Compound  Space group  Case  expt.  Theory  Remark  Result
PdCo$_{2}$Si$_{6}$  P$\bar{3}$m1, No. 164  $\mathrm{Mo_{Pd}}$, sublattice concentration 1/4  -  rev-vdW-DF2  -  N(E) within ~0.4 eV of E$_{F}$ 0.284 states/eV per atom
Pd4GeSi  P-6  Ga substituting for Ge (site 3 of 3), 1 in 6  -  DFT-PBE  -  N(E) within ~0.4 eV of E$_{F}$ 0.261 states/eV per atom
LiCdC$_{12}$  P6/mmm, No. 191  $\mathrm{Pb_{Cd}}$, sublattice concentration 1/4  -  DFT-PBEsol  -  N(E) within ~0.4 eV of E$_{F}$ 0.214 states/eV per atom
Ta$_{3}$Al$_{5}$  P4/mmm, No. 123  $\mathrm{Va_{Ta}}^{×}$ (site 1 of 3), 32-atom simulation cell  -  DFT (LDA)  -  N(E) within ~0.4 eV of E$_{F}$ 0.525 states/eV per atom
ThTc$_{2}$Si$_{2}$  I4/mmm, No. 139  $\mathrm{Ga_{Si}}$, ε$_{biaxial}$ = +1.6%, strain plane (001) in the ordered-cell basis, doping level 1/10  -  DFT-PBEsol  -  N(E) within ~0.4 eV of E$_{F}$ 0.884 states/eV per atom
Ti$_{2}$CGe MAX phase  P6$_{3}$/mmc, No. 194  -  -  vdW-DF-C09  -  N(E) within ~0.4 eV of E$_{F}$ 0.423 states/eV per atom
CuO  -  sheet  -  PBE+D3  -  N(E) within ~0.4 eV of E$_{F}$ 0.455 states/eV per atom
L1₁-ordered PtCu  -  $\mathrm{Va_{Cu}}^{×}$, 32-atom simulation cell  -  DFT-PBE  -  N(E) within ~0.4 eV of E$_{F}$ 0.574 states/eV per atom
Fe3CoPd4Ni4  Pmm2  Mn substituting for Fe (next to 4 Co, 4 Ni and 4 Pd), 16.7% Mn  -  revPBE  -  N(E) within ~0.4 eV of E$_{F}$ 0.791 states/eV per atom; spin polarization near the Fermi level -55.94 %; net spin magnetization integrated over the cell 30.06 Bohr magnetons; max. atomic spin moment m$_{s}$ 3.269 Bohr magnetons
SrPbGe$_{2}$O$_{6}$  P4/mmm, No. 123  $\mathrm{O_{i}}^{×}$, 30-atom simulation cell  -  vdW-DF-cx  doubtful: the average over energy may be far from the value at the Fermi level itself, and can even change the other way  N(E) within ~0.4 eV of E$_{F}$ 0.011 states/eV per atom
GaAlNAs  P3m1, No. 156  -  -  DFT-PBEsol  -  N(E) within ~0.4 eV of E$_{F}$ 0.122 states/eV per atom
VNbO$_{4}$  P$\bar{4}$2$_{1}$m, No. 113  $\mathrm{Va_{V}}^{×}$, 24-atom simulation cell  -  DFT-PBEsol  -  N(E) within ~0.4 eV of E$_{F}$ 0.273 states/eV per atom; spin polarization near the Fermi level 78.28 %; net spin magnetization integrated over the cell 2.999 Bohr magnetons; max. atomic spin moment m$_{s}$ 1.213 Bohr magnetons
Pt$_{3}$Fe  P4/mmm, No. 123  -  Pt3Fe (phase not stated): ordered moment 3.3 μB (for Fe)  DFT-r2SCAN  -  N(E) within ~0.4 eV of E$_{F}$ 0.715 states/eV per atom; max. atomic spin moment m$_{s}$ 3.632 Bohr magnetons
LiAuAsCl  Pmmn  neutral Au-on-Cl antisite, 32-atom cell  -  DFT-PBEsol  -  N(E) within ~0.4 eV of E$_{F}$ 0.233 states/eV per atom
ordered Ta$_{0.25}$Nb$_{0.75}$Se$_{2}$  -  sheet  -  rSCAN  -  N(E) within ~0.4 eV of E$_{F}$ 0.645 states/eV per atom
B2 RuSi  -  $\mathrm{Ge_{Si}}$, sublattice concentration 1/16  -  DFT-PBEsol  -  N(E) within ~0.4 eV of E$_{F}$ 0.154 states/eV per atom
Nb$_{2}$CSn MAX phase  P6$_{3}$/mmc, No. 194  $\mathrm{O_{C}}$, doped with 25% oxygen  -  DFT-r2SCAN  -  N(E) within ~0.4 eV of E$_{F}$ 0.476 states/eV per atom
ZrSn3AsTe7  Cm  far pair  -  DFT-r2SCAN  -  N(E) within ~0.4 eV of E$_{F}$ 0.512 states/eV per atom
TaTi$_{2}$Si$_{3}$C$_{6}$  P3m1, No. 156  -  -  LDA (VWN)  doubtful  N(E) within ~0.4 eV of E$_{F}$ 0.185 states/eV per atom
ordered Mo$_{3}$Ga$_{0.5}$Al$_{0.5}$  Pm$\bar{3}$, No. 200  $\mathrm{Cd_{Ga}}$, sublattice concentration 1/4  -  DFT-PBEsol  -  N(E) within ~0.4 eV of E$_{F}$ 0.444 states/eV per atom
ordered Hf$_{0.5}$Zr$_{0.5}$C  R$\bar{3}$m, No. 166  $\mathrm{Va_{Hf}}^{×}$, 28-atom simulation cell  -  DFT-r2SCAN  -  N(E) within ~0.4 eV of E$_{F}$ 0.289 states/eV per atom
WSiC$_{2}$  P6$_{3}$mc, No. 186  $\mathrm{Si_{i}}^{×}$, 32-atom simulation cell  -  DFT-r2SCAN  -  N(E) within ~0.4 eV of E$_{F}$ 0.349 states/eV per atom
YSc2N3  P-3m1  O substituting for N (next to 3 Sc and 3 Y), 1 in 12  -  DFT-PBEsol  -  N(E) within ~0.4 eV of E$_{F}$ 0.087 states/eV per atom
Pb$_{3}$CdSn$_{2}$Te$_{3}$Se$_{3}$  Amm2, No. 38  -  -  DFT-r2SCAN  -  N(E) within ~0.4 eV of E$_{F}$ 0.068 states/eV per atom
HfZr$_{2}$TiSi$_{4}$  Pm, No. 6  -  -  r²SCAN+SOC  -  N(E) within ~0.4 eV of E$_{F}$ 0.307 states/eV per atom
TaMoN2  P-3m1  -  -  SCAN  -  N(E) within ~0.4 eV of E$_{F}$ 0.373 states/eV per atom
Ge2SiC  P3m1  Al substituting for Si, 1 in 9  -  DFT-PBEsol  -  N(E) within ~0.4 eV of E$_{F}$ 0.193 states/eV per atom
LuNi2B2C  I4/mmm  neutral C interstitial, 30-atom cell  -  DFT-r2SCAN  -  N(E) within ~0.4 eV of E$_{F}$ 0.342 states/eV per atom
Zr  Cmcm  under -1.5% of biaxial strain in the (10-10) plane  -  DFT-PBE  -  N(E) within ~0.4 eV of E$_{F}$ 1.114 states/eV per atom
ErPt$_{5}$  Cmmm, No. 65  -  -  DFT-r2SCAN  -  N(E) within ~0.4 eV of E$_{F}$ 0.895 states/eV per atom; spin polarization near the Fermi level -31.12 %; max. atomic spin moment m$_{s}$ 2.726 Bohr magnetons
Ta$_{2}$NbTe$_{6}$  C2/m, No. 12  -  -  revPBE  -  N(E) within ~0.4 eV of E$_{F}$ 0.387 states/eV per atom
WTiSe$_{2}$Te$_{2}$  P$\bar{6}$m2, No. 187  -  -  DFT (LDA)  -  N(E) within ~0.4 eV of E$_{F}$ 0.503 states/eV per atom